crystal; symmetry; case; method; remark; result
PbZn4S5; I-4m2; -; PET-MAD-S 1.6 (machine-learned potential); -; lowest optical phonon at the zone centre (negative if imaginary) -32.86 cm⁻¹
O3-NaScO2; -; +2.4% strain along [0001], no Poisson relaxation; DFT (PBE); without LO-TO splitting; top optical phonon 509 cm⁻¹
zinc-blende SiSn; -; -; GFN1-xTB (tight binding); -; volume 27 Å³ per atom
MnFePtNi5; #38; -; PW91; -; net moment 1.2 μB per atom